{"formula": "the reaction SiF* + H* → HF* + Si* on Mo(110)", "xc": "harmonic transition-state theory on optB88-vdW//rev-vdW-DF2", "remark": "the same calculation in rev-vdW-DF2 missed its lab check on barriers", "log10 of the forward rate constant in s⁻¹ (200 °C, per site at unit coverages)": -13.5, "log10 of the forward rate constant in s⁻¹ (300 °C, per site at unit coverages)": -8.7, "log10 of the forward rate constant in s⁻¹ (400 °C, per site at unit coverages)": -5.4, "log10 of the backward rate constant in s⁻¹ (300 °C, per site at unit coverages)": 7.2}
{"formula": "Y + Te system (two neutral atoms in free space)", "case": "lowest electronic state obtained, classical binary collision, repulsive part of the potential only, energy in the centre-of-mass frame", "xc": "scalar-relativistic PBE0", "remark": "not checked against measurements", "momentum-transfer cross section (at 100 eV) [Å²]": 5.67, "momentum-transfer cross section (at 300 eV) [Å²]": 3.47, "momentum-transfer cross section (at 1000 eV) [Å²]": 1.88, "momentum-transfer cross section (at 3000 eV) [Å²]": 1.00}
{"formula": "nitrogen loss from adsorbed NHN (NHN* → NH* + N*) on the Hf/N-terminated HfN(100) slab", "xc": "optB88-vdW//rev-vdW-DF2", "remark": "the same calculation in rev-vdW-DF2 missed its lab check; the program warned about an electronic state; only an estimate, as no saddle converged", "activation barrier from the adsorbed reactant [eV]": 1.07}
{"formula": "Si–O bond cleavage in Si(OH)2F-OSi(OH)3 (a cluster model of SiO2) by aqueous F⁻ in the presence of NH4⁺", "case": "microsolvated by 3 additional H2O, c(preassociated etchant) = 1 mol/L, associative path", "xc": "r²SCAN-D4/SMD//B3LYP-D4", "remark": "this method missed its lab check; the change with temperature is unreliable", "log10 of the Eyring rate per bond in s⁻¹ (80 °C, 1 mol/L of preassociated etchant)": 4.3}
{"formula": "O(2×2)/Ru(0001) surface with hcp-site O at 1/4 ML coverage", "case": "Si atom (in Br2Si; bonded to 2 Br, and to O and Ru of the surface) of reacted SiBr4 (split into Br2Si (on O and Ru) and 2 × Br (on Ru)), adsorbed at a surface density of 0.99 × 10¹⁴ per cm²", "xc": "PBEsol ΔSCF on r²SCAN+rVV10 geometries", "remark": "its lab check passed, but had no case like this; other products may be lower", "core-level Si 2p3/2 binding energy (from the Fermi level, calibrated to one measured line) [eV]": 100.48}
{"formula": "electron-attachment-induced NH2 loss from gas-phase AlF2(NH2) giving AlF2⁻", "xc": "ωB97M-V//ωB97X-D3(BJ)", "remark": "not checked against measurements", "thermochemical threshold energy at 0 K [eV]": 2.59}
{"formula": "alpha-GeTe", "sg": "R3m", "case": "Cr on Ge's site", "xc": "r²SCAN+rVV10 with HSE06 band edges", "remark": "a charge may not be stable; this method missed its lab check", "highest stable charge [e]": 1}
{"formula": "monoclinic hafnium oxide", "sg": "No. 14", "case": "O-Zr pair (O(i)–Zr(Hf)), charge 0, on the O site with 3 Hf at 2.04 to 2.14 Å, atom: O with 1 O at 1.49 Å, 1 Zr at 2.19 Å and 2 Hf at 2.27 to 2.43 Å, part of the defect", "xc": "r²SCAN ΔSCF", "remark": "such values missed their lab check", "core-level O 1s binding-energy shift (relative to the mean over O's sites in the perfect crystal) [eV]": 2.18, "initial-state part of the O 1s shift (relative to the mean over O's sites in the perfect crystal) [eV]": 2.27, "final-state (screening) part of the O 1s shift (relative to the mean over O's sites in the perfect crystal) [eV]": -0.09}
{"formula": "H-transfer step from adsorbed CH3C(O)CHCHCHCH to the Ir(211) surface, CH3C(O)CHCHCHCH* → CH2C(O)CHCHCHCH* + H*", "xc": "harmonic transition-state theory on rev-vdW-DF2", "remark": "this method missed its lab check on barriers", "log10 of the forward rate constant in s⁻¹ (200 °C)": 8.9, "log10 of the forward rate constant in s⁻¹ (300 °C)": 9.5, "log10 of the forward rate constant in s⁻¹ (400 °C)": 10.0, "log10 of the backward rate constant in s⁻¹ (300 °C, per site at unit coverages)": 3.5}
{"formula": "dissociation of MoO(NH)* into MoO* and NH* on Mo/N-terminated β-Mo2N(001)", "xc": "harmonic transition-state theory on r²SCAN+rVV10//rev-vdW-DF2", "remark": "the same calculation in rev-vdW-DF2 missed its lab check on barriers", "log10 of the forward rate constant in s⁻¹ (200 °C)": -6.5, "log10 of the forward rate constant in s⁻¹ (300 °C)": -3.1, "log10 of the forward rate constant in s⁻¹ (400 °C)": -0.7, "log10 of the backward rate constant in s⁻¹ (300 °C, per site at unit coverages)": 6.5}
{"formula": "interstitial B at the coincidence interface of Si-terminated CoSi2(111) with β-Si3N4(0001)", "case": "solute coverage 1 atom per 0.49 nm², 4:1 coincidence cell, 0° rotation, Si3N4 strained -1.2% and -1.2%", "xc": "DFT-r2SCAN", "remark": "not checked against measurements; an idealized interface, with no sites tried inside the Si3N4; the fracture surfaces are metastable; includes a transfer of charge that parted faces wouldn't have", "free-surface segregation energy from an interstitial site in bulk CoSi2 (negative if bound) (solute on the Si3N4 fracture surface) [eV]": -3.81}
{"formula": "polar orthorhombic (Pca21) ZrO2 with Ca on 3.12% of the cation sites and compensating vacancies on 1.56% of the O sites", "case": "(001) film at +1% biaxial strain, one quasi-random Zr31CaO63 cell, uniform polarization reversal with oxygen crossing the cation planes, through Pbcm", "xc": "HSE06 on r²SCAN+rVV10 geometries", "theoretical band gap (at the transition state) [eV]": 4.64}
{"formula": "the reaction Al(N(CH3)2)2Cl* → Al(N(CH3)2)Cl* + N(CH3)2* on Al-terminated Al3Ti(110)", "xc": "harmonic transition-state theory on r²SCAN+rVV10//rev-vdW-DF2", "remark": "the same calculation in rev-vdW-DF2 missed its lab check on barriers", "log10 of the forward rate constant in s⁻¹ (200 °C)": 3.9, "log10 of the forward rate constant in s⁻¹ (300 °C)": 5.5, "log10 of the forward rate constant in s⁻¹ (400 °C)": 6.7, "log10 of the backward rate constant in s⁻¹ (300 °C, per site at unit coverages)": 4.9, "log10 of the reaction probability per collision from the gas (300 °C)": 0.0}
{"formula": "NiSi(010) (clean surface, Pnma indexing, b = shortest axis)", "case": "In atom (in CH3In; bonded to C, and to 2 Ni and 2 Si of the surface) of reacted InMe3 (split into CH3In (on Ni and Si) and 2 × CH3 (on Si)), adsorbed at a surface density of 0.89 × 10¹⁴ per cm²", "xc": "PBEsol ΔSCF on r²SCAN+rVV10 geometries", "remark": "not checked against measurements; the thin slab distorts; the surface is metastable, as it has a lower form; other products may be lower", "core-level In 3d5/2 binding-energy shift (relative to In bonded to 3 C in gaseous InMe3, after adding the adsorbate-free surface's work function) [eV]": -1.90}
{"formula": "gallium aluminum nitride (GaAl7N8)", "sg": "No. 8", "case": "Mg-on-Al substitution, chemically ordered alloy, 2a site, 4 N neighbors, mean bond length 1.90 Å", "xc": "DFT-HSE06", "remark": "not checked against measurements", "zero phonon line (electron capture at charge 0) [eV]": 4.62, "relaxation energy (electron capture at charge 0) [eV]": 0.67, "mean phonon energy (electron capture at charge 0) [meV]": 75, "lower bound on the Huang Rhys factor (electron capture at charge 0)": 8.9, "classical barrier to nonradiative capture (electron capture at charge 0) [eV]": 5.78, "emission peak if radiative (electron capture at charge 0) [eV]": 3.94}
{"formula": "arsenic triselenide", "sg": "No. 12", "case": "interstitial Al atom", "xc": "r²SCAN+rVV10 with HSE06 band edges", "remark": "a lower state may be missing; a further charge may be stable; a charge may not be stable; this method missed its lab check", "highest stable charge [e]": 3, "lowest stable charge [e]": 1}
{"formula": "the second transition state in the aqueous cleavage of the Si-H bond of Si(SiH3)3-H (a cluster model of silicon) by HF2⁻ with NH4⁺", "case": "3 further explicit waters, etchant at 1 mol/L, its parts already together, associative path; at this point: Si-H breaks and H transfer", "xc": "B3LYP-D4/C-PCM", "Si-H distance (bond to the leaving group) [Å]": 1.912, "magnitude of the imaginary frequency [cm-1]": 376}
{"formula": "HZO", "sg": "No. 65", "case": "interstitial Ti atom", "xc": "DFT-r2SCAN", "remark": "the spin is unsure; a lower state may be missing", "unpaired electrons (charge +4)": 0.0, "unpaired electrons (charge +3)": 1, "unpaired electrons (charge +2)": 0.0, "unpaired electrons (charge +1)": 1, "unpaired electrons (charge -1)": 1, "unpaired electrons (charge -2)": 0.0}
{"formula": "tungsten", "sg": "No. 229", "case": "[100] tensile test at a constant confining pressure of 4 GPa, other stresses relaxed, stress and strain measured from the hydrostatically compressed state", "xc": "DFT-r2SCAN", "lowest phonon frequency (over a small supercell's wavevectors without the translations, negative if imaginary, at 12.5% tensile strain) [THz]": 2.33}
{"formula": "orthorhombic antimony selenide", "case": "B-on-Sb substitution, 4c site, 6 selenium neighbours, average distance 2.95 Å, chemical potentials fixed at the pure-element values", "xc": "DFT-HSE06", "remark": "not checked against measurements", "formation energy with Fermi level in mid gap [eV]": 1.04, "most stable charge with Fermi level in mid gap [e]": 0.00, "formation energy with Fermi level at valence band top (charge 0) [eV]": 1.04}
{"formula": "tetragonal zinc diphosphide", "xc": "rev-vdW-DF2", "remark": "not checked against measurements", "formation energy (from solid Zn and black phosphorus) [eV per atom]": -0.25}
{"formula": "free-standing wz-ZnO(11-20) (bulk space group P6_3mc, thickness of 10 cation layers)", "case": "1 added O (peroxo) per side per 29 Å² cell", "xc": "r²SCAN+rVV10", "remark": "not checked against measurements", "mean cation Bader charge in cation layer 1 (counted from the surface, mean of both faces) [e]": 1.28, "mean cation Bader charge in cation layer 2 (counted from the surface, mean of both faces) [e]": 1.27, "mean cation Bader charge in cation layer 3 (counted from the surface, mean of both faces) [e]": 1.27, "mean cation Bader charge in cation layer 4 (counted from the surface, mean of both faces) [e]": 1.27, "mean cation Bader charge in cation layer 5 (counted from the surface, mean of both faces) [e]": 1.27}
{"formula": "single layer of SnS-type GeSe", "case": "at +2% strain along the zigzag axis with the other axis held, in a form with no polar shift, on the polar form's lattice", "xc": "HSE06 on r²SCAN+rVV10 geometries", "remark": "not checked against measurements", "energy relative to the polar form [meV per 4-atom cell]": 507.01}
{"formula": "amorphous multicomponent oxide with In, Ga and Zn cations in a mole ratio of 4:2:3", "case": "O atom (bonded to 2 In and 2 Zn; 2.70 Å from the defect) at interstitial H (charge -1; as H on metal; nearest metals Zn at 1.8 Å, In at 1.9 Å, Zn at 3.0 Å, Zn at 3.1 Å and In at 3.2 Å)", "xc": "DFT-r2SCAN", "remark": "such values missed their lab check; a learned potential made the glass; usually not the lowest form at this charge", "quadrupole coupling C_Q of ¹⁷O [MHz]": -1.37, "field-gradient asymmetry η": 0.69}